When Re2ZnAl2Si (P4mm) is calculated with r²SCAN, the ρ is 10.32 g/cc, the energy above the lowest-energy combination of other phases is 254 meV/atom, the cohesive energy per atom is 4.87 eV/atom and the total density of states (TDOS) at E_F is 0.62 per eV per atom.

When F6SnTh (P21) is calculated with r²SCAN, the ρ is 6.71 g/cc, the energy above the lowest-energy combination of other phases is 17 meV/atom and the cohesive energy per atom is 5.47 eV/atom.

When CaRhSi (Pnma) is calculated with r²SCAN, the ρ is 5.28 g/cc, the energy above the lowest-energy combination of other phases is 57 meV/atom, the cohesive energy per atom is 4.91 eV/atom and the total density of states (TDOS) at E_F is 0.43 per eV per atom.

When AsNiSi3 (P-3m1) is calculated with r²SCAN, the ρ is 4.03 g/cc, the energy above the lowest-energy combination of other phases is 54 meV/atom, the cohesive energy per atom is 4.51 eV/atom and the total density of states (TDOS) at E_F is 0.20 per eV per atom.

We ran r2SCAN+U on ordered W0.5Mo0.5O3 (R3) and found that its ρ is 5.82 g/cc and its energy above the lowest-energy combination of other phases is 19 meV/atom.

When AgSc2PTe2 (R3m) is calculated with r2SCAN+rVV10, the ρ is 5.43 g/cc, the cohesive energy per atom is 4.47 eV/atom and the total density of states (TDOS) at E_F is 0.145 per eV per atom.

We ran r2SCAN+rVV10 on BF6Tl (P21/c) and found that its ρ is 5.54 g/cc, its energy above the lowest-energy combination of other phases is -1 meV/atom and its cohesive energy per atom is 4.29 eV/atom.

We ran r²SCAN on CdPd (P4/mmm) and found that its ρ is 10.75 g/cc, its energy above the lowest-energy combination of other phases is -51 meV/atom, its cohesive energy per atom is 3.05 eV/atom and its total density of states (TDOS) at E_F is 0.23 per eV per atom.

When NaTeF5 (sodium pentafluorotellurate(IV)) (Cm) is calculated with GGA-PBEsol, the ρ is 3.63 g/cc.

We ran r²SCAN on Cl6GaRh (Pnn2) (non-spin-polarized) and found that its ρ is 3.66 g/cc and its cohesive energy per atom is 3.04 eV/atom.

When GaO3Tm (P-3c1) is calculated with r²SCAN, the ρ is 8.04 g/cc and the energy above the lowest-energy combination of other phases is 18 meV/atom.

When Be3Ir2Rh2 (I4/mmm) is calculated with r²SCAN, the ρ is 13.10 g/cc, the energy above the lowest-energy combination of other phases is 30 meV/atom, the cohesive energy per atom is 5.70 eV/atom and the total density of states (TDOS) at E_F is 0.68 per eV per atom.

We ran r²SCAN on Cu2NbP2 (P-3m1) and found that its ρ is 6.43 g/cc, its energy above the lowest-energy combination of other phases is 129 meV/atom, its cohesive energy per atom is 4.59 eV/atom and its total density of states (TDOS) at E_F is 0.28 per eV per atom.

We ran r2SCAN+rVV10 on Ba3InN (Pm-3m) and found that its ρ is 5.22 g/cc, its cohesive energy per atom is 3.37 eV/atom and its total density of states (TDOS) at E_F is 0.71 per eV per atom.

We ran r²SCAN on LuPtTb2 (Pnma) and found that its ρ is 10.53 g/cc, its energy above the lowest-energy combination of other phases is 36 meV/atom and its total density of states (TDOS) at E_F is 1.00 per eV per atom.

We ran r2SCAN+rVV10 on CoS2Tl (R-3m) and found that its ρ is 6.90 g/cc, its cohesive energy per atom is 3.76 eV/atom and its total density of states (TDOS) at E_F is 0.674 per eV per atom.

When CaZnOS (P63mc) is calculated with r²SCAN, the ρ is 3.69 g/cc, the energy above the lowest-energy combination of other phases is 5 meV/atom and the cohesive energy per atom is 4.43 eV/atom. In experiments on CaZnOS (P63mc), the density is 3.66 g/cm³ (hexagonal, calculated from lattice parameters).

We ran r²SCAN on AcBO3 (Pm-3m) and found that its ρ is 9.32 g/cc, its energy above the lowest-energy combination of other phases is 1110 meV/atom and its cohesive energy per atom is 5.90 eV/atom.

We ran r2SCAN+rVV10 on Ga2I4Zn (P21) and found that its ρ is 4.81 g/cc, its energy above the lowest-energy combination of other phases is 68 meV/atom and its cohesive energy per atom is 2.37 eV/atom.

When Ge4MgO18TeZn6 (P3) is calculated with GGA-PBEsol, the ρ is 6.12 g/cc.

When NaBaP7 (P21/m) is calculated with r2SCAN+rVV10, the ρ is 2.74 g/cc, the energy above the lowest-energy combination of other phases is 19 meV/atom and the cohesive energy per atom is 3.65 eV/atom.

When In2O6Zn3 (R3m) is calculated with r²SCAN, the ρ is 6.19 g/cc, the energy above the lowest-energy combination of other phases is 84 meV/atom and the cohesive energy per atom is 4.04 eV/atom.

We ran r2SCAN+rVV10 on Pd2Pb2Ge (Cmc21) and found that its ρ is 10.98 g/cc, its energy above the lowest-energy combination of other phases is 34 meV/atom, its cohesive energy per atom is 4.12 eV/atom and its total density of states (TDOS) at E_F is 0.39 per eV per atom.

We ran r2SCAN+rVV10 on scandium aluminate perovskite (Pnma) and found that its ρ is 4.32 g/cc, its energy above the lowest-energy combination of other phases is 3 meV/atom and its cohesive energy per atom is 6.94 eV/atom. As measured, ScAlO3 (Pnma) has a density of 4.28 g/cm³ (perovskite).